Formula	Case	Method	Remark	Result
reaction Al(C2H5)(acac)* → Al(C2H5)* + acac* on Al/Cu-terminated θ-CuAl2(101)	acac: acetylacetonate	optB88-vdW//rev-vdW-DF2	the same calculation in rev-vdW-DF2 missed its lab check	activation energy (Ea) relative to the adsorbed reactant state 1.41 eV
surface reaction MoF6* → MoF5* + F* over Si-terminated Mo3Si(110) with a preadsorbed F density of 14.8 per nm²	1.35 nm² cell	r²SCAN+rVV10//rev-vdW-DF2	the same calculation in rev-vdW-DF2 missed its lab check on clean surfaces' barriers; the surface itself rearranges; the layer has a lower arrangement that the search missed; the saddle has no imaginary mode on a rigid slab; the layer rearranges into a higher form than its reference, and a lower one may exist; may include a further rebuilding of the surface	activation energy (Ea) relative to the adsorbed reactant state 0.29 eV
H-transfer step from adsorbed NH2 to the Ir(100) surface, NH2* → NH* + H*	-	RPBE//rev-vdW-DF2	-	activation energy (Ea) relative to the adsorbed reactant state 1.34 eV
the reaction Mo(CH2CHCHCH2)3* → Mo(CH2CHCHCH2)2(CH2CHCHCH)* + H* on Mo(110) precovered with 11.4 O per nm²	1.75 nm² cell	RPBE//rev-vdW-DF2	the layer has a lower arrangement that the search missed; a lower path may have been missed	activation energy (Ea) relative to the adsorbed reactant state 0.89 eV
H-transfer step from adsorbed OC(O)CHC(O)O to the Pt(111) surface, OC(O)CHC(O)O* → OC(O)CC(O)O* + H*	-	r²SCAN+rVV10//rev-vdW-DF2	the same calculation in rev-vdW-DF2 missed its lab check	activation energy (Ea) relative to the adsorbed reactant state 0.90 eV
the reaction SiH4* → SiH3* + H* on Si-terminated PtSi(011) (axes b < a < c) precovered with 3.8 CH2CHCH2 per nm²	1.58 nm² cell	rev-vdW-DF2	this method missed its lab check on clean surfaces' barriers; the barrier may be too low, as DFT didn't follow the whole path	activation energy (Ea) relative to the adsorbed reactant state 0.59 eV; reverse activation barrier from the separately adsorbed products 1.08 eV; ETS relative to the gas-phase reactant 0.32 eV
elementary step SiH3N(CH3)2(ads) → SiH2N(CH3)2(ads) + H(ads) on CH2CHCH2-precovered (2.9 nm⁻²) δ-Ni2Si(100) with Ni termination, indexed in the b < a < c setting	1.05 nm² cell	optB88-vdW//rev-vdW-DF2	the same calculation in rev-vdW-DF2 missed its lab check on clean surfaces' barriers; the layer rearranges into a higher form than its reference, and a lower one may exist; it may split as it lands; the top lies below the separated reactants or products	activation energy (Ea) relative to the adsorbed reactant state -0.02 eV
HCHO* → CH2* + O* on acac-precovered Ru(0001) (2.5 acac/nm²)	1.59 nm² cell, acac: acetylacetonate	optB88-vdW//rev-vdW-DF2	the same calculation in rev-vdW-DF2 missed its lab check on clean surfaces' barriers; the barrier may be too high, as the path starts above the reactants' lowest state	activation energy (Ea) relative to the adsorbed reactant state 1.04 eV; reverse activation barrier from the separately adsorbed products 2.00 eV
elementary step CH2* → CH* + H* at the Co/Si-terminated (110) surface of CoSi2	-	r²SCAN+rVV10//rev-vdW-DF2	the same calculation in rev-vdW-DF2 missed its lab check; a much lower path may exist	activation energy (Ea) relative to the adsorbed reactant state 1.42 eV
the reaction Si2Cl6* → SiCl2SiCl3* + Cl* on Si-terminated IrSi(011) (axes b < a < c) precovered with 3.8 PF3 per nm²	1.57 nm² cell	RPBE//rev-vdW-DF2	the saddle has no imaginary mode on a rigid slab; the saddle is mainly another motion than the bond's breaking; the reactant is unbound in this method, so this means little	activation energy (Ea) relative to the adsorbed reactant state 2.11 eV
reaction Sc(N(CH3)2)3* → Sc(N(CH3)2)2* + N(CH3)2* on Sc/Si-terminated ScSi(010) (axes c < a < b)	-	RPBE//rev-vdW-DF2	-	activation energy (Ea) relative to the adsorbed reactant state 0.82 eV; ETS relative to the gas-phase reactant -0.87 eV
H-transfer step from adsorbed CH3CHCHC to the Co(0001) surface, CH3CHCHC* → CH2CHCHC* + H*	-	RPBE//rev-vdW-DF2	-	activation energy (Ea) relative to the adsorbed reactant state 0.60 eV
transfer of CH3N(CH3)CH2C(CH3)O from adsorbed Ni(CH3N(CH3)CH2C(CH3)O) onto the Al-terminated Ni2Al3(10-11) surface leaving Ni as an adatom	-	r²SCAN+rVV10//rev-vdW-DF2	the same calculation in rev-vdW-DF2 missed its lab check; the saddle has no imaginary mode on a rigid slab; an earlier saddle may be higher	activation energy (Ea) relative to the adsorbed reactant state 0.85 eV
surface reaction CC(O)CHC(CF2)O* → CC(O)CHC(CF)O* + F* over η2-CuAl(001) (Al/Cu termination, b < c < a setting)	-	r²SCAN+rVV10//rev-vdW-DF2	the same calculation in rev-vdW-DF2 missed its lab check; the surface itself rearranges	activation energy (Ea) relative to the adsorbed reactant state 0.16 eV
reaction HCOOH* → CHOH* + O* on Rh(111) precovered with 1.3 hfac per nm²	1.57 nm² cell, hfac: hexafluoroacetylacetonate	optB88-vdW//rev-vdW-DF2	the same calculation in rev-vdW-DF2 missed its lab check on clean surfaces' barriers; the barrier may be too high, as the path starts above the reactants' lowest state	activation energy (Ea) relative to the adsorbed reactant state 1.06 eV; reverse activation barrier from the separately adsorbed products 0.83 eV
reaction Ni(tmeda)Cl2* → Ni(CH3N(CH3)CH2CHN(CH3)CH3)Cl2* + H* on Al/Ni-terminated NiAl(110) precovered with 7.3 CH3 per nm²	1.64 nm² cell, tmeda: tetramethylethylenediamine	rev-vdW-DF2	this method missed its lab check on clean surfaces' barriers	activation energy (Ea) relative to the adsorbed reactant state 2.87 eV; ETS relative to the gas-phase reactant 1.75 eV; ΔETS relative to the clean surface (gas-phase reference for both) 1.20 eV
SiH2I2* dissociating into SiH2I* and I* on Ni/Si-terminated NiSi (111) precovered with 1.9 1-dimethylamino-2-propoxide per square nanometre	1.54 nm² cell, dmap: 1-dimethylamino-2-propoxide	RPBE//rev-vdW-DF2	the layer has a lower arrangement that the search missed; the reactant is unbound in this method, so this means little	activation energy (Ea) relative to the adsorbed reactant state 0.29 eV
reaction Zr(CH3O)* → Zr* + CH3O* on Si-terminated ZrSi2(021) (axes c < a < b)	-	rev-vdW-DF2	this method missed its lab check; a much lower path may exist	activation energy (Ea) relative to the adsorbed reactant state 1.70 eV
the reaction SiH3N(CH3)2* → N(CH3)2* + SiH3* on Si-terminated tetragonal WSi2(112) precovered with 14.5 Si per nm²	1.24 nm² cell	RPBE//rev-vdW-DF2	the search may have missed a lower arrangement of the layer	activation energy (Ea) relative to the adsorbed reactant state 0.43 eV; ETS relative to the gas-phase reactant 0.33 eV; ΔETS relative to the clean surface (gas-phase reference for both) -0.07 eV
the reaction RuH(PF3)3* → Ru(PF3)3* + H* on Al/Ru-terminated RuAl(110)	-	r²SCAN+rVV10//rev-vdW-DF2	the same calculation in rev-vdW-DF2 missed its lab check; the saddle has no imaginary mode on a rigid slab; the slab's lower magnetic state isn't used; the top lies below the separated reactants or products	activation energy (Ea) relative to the adsorbed reactant state -0.01 eV
decomposition of TiF3* into TiF2* and F* over Si/Ti-terminated TiSi2(131) in the C54 phase (lattice constants ordered a < b < c)	-	RPBE//rev-vdW-DF2	-	activation energy (Ea) relative to the adsorbed reactant state 1.04 eV
dissociation of adsorbed Mo(PF3)6 into adsorbed Mo(PF3)5 and PF3 on the Si-terminated (112) surface of tetragonal MoSi2 carrying 2.4 H atoms per nm²	1.65 nm² cell	RPBE//rev-vdW-DF2	the reactant is unbound in this method, so this means little	activation energy (Ea) relative to the adsorbed reactant state 1.49 eV
Al(CH3)2Cl* → Al(CH3)Cl* + CH3* step on a mixed Al/Sc-terminated Al3Sc(111) slab carrying 7.7 co-adsorbed Br per nm²	1.16 nm² cell	RPBE//rev-vdW-DF2	the reactant is unbound in this method, so this means little	activation energy (Ea) relative to the adsorbed reactant state 2.95 eV
surface reaction Ta(CH3)3Cl2* → Ta(CH3)3Cl* + Cl* over Al-terminated Al3Ta(110) with a preadsorbed Cl density of 7.2 per nm²	1.4 nm² cell	optB88-vdW//rev-vdW-DF2	the same calculation in rev-vdW-DF2 missed its lab check on clean surfaces' barriers; the surface itself rearranges; the layer rearranges into a lower form than its reference; the layer has a lower arrangement that the search missed; the barrier may be far too high, as the path may not begin at the reactant's lowest pose; counts from the reactant's rearranged layer; may include a further rebuilding of the surface; only an estimate, as no saddle converged	activation energy (Ea) relative to the adsorbed reactant state 1.88 eV
AlCl3* → AlCl2* + Cl* on an IrAl(110) slab (Al/Ir-terminated) with a preadsorbed Cl coverage of 7.8 nm⁻²	1.02 nm² cell	RPBE//rev-vdW-DF2	an adsorbed state may be short-lived; it may split as it lands; the layer rearranges into a higher form than its reference, and a lower one may exist; only an estimate, as no saddle converged; the reactant is unbound in this method, so this means little	activation energy (Ea) relative to the adsorbed reactant state 0.39 eV
surface step CH3NH2* → CH3* + NH2* on Al-terminated ZrAl3(110) with the D0₂₃ structure	-	optB88-vdW//rev-vdW-DF2	the same calculation in rev-vdW-DF2 missed its lab check	activation energy (Ea) relative to the adsorbed reactant state 1.67 eV; ETS relative to the gas-phase reactant 0.52 eV
the reaction TiBr4* → TiBr3* + Br* on Al-terminated γ-TiAl(110) precovered with 17.5 Al per nm²	1.37 nm² cell	r²SCAN+rVV10//rev-vdW-DF2	the same calculation in rev-vdW-DF2 missed its lab check on clean surfaces' barriers; the energy of spin polarization is rev-vdW-DF2's; the slab's lower magnetic state isn't used	activation energy (Ea) relative to the adsorbed reactant state 0.19 eV; ETS relative to the gas-phase reactant -1.74 eV; ΔETS relative to the clean surface (gas-phase reference for both) 0.38 eV
dissociation of SiH3N(CH3)2* into N(CH3)2* and SiH3* on the Si-terminated TaSi2(10-12) slab precovered by CH3O at 7.9 per nm²	1.53 nm² cell	optB88-vdW//rev-vdW-DF2	the same calculation in rev-vdW-DF2 missed its lab check on clean surfaces' barriers; the surface itself rearranges; the layer rearranges into a lower form than its reference; an adsorbed state may be short-lived; it may split as it lands; the layer has a lower arrangement that the search missed; counts from the reactant's rearranged layer; the top may be too high, as its layer is in a higher form than the reactant's; the search may have missed a lower arrangement of the layer; may include a further rebuilding of the surface; only an estimate, as no saddle converged	activation energy (Ea) relative to the adsorbed reactant state 1.61 eV
dissociation step Mo(NH3)(PF3)3(ad) → Mo(PF3)3(ad) + NH3(ad) on β-Mo2N(001) with mixed Mo/N termination	-	rev-vdW-DF2	this method missed its lab check	activation energy (Ea) relative to the adsorbed reactant state 0.01 eV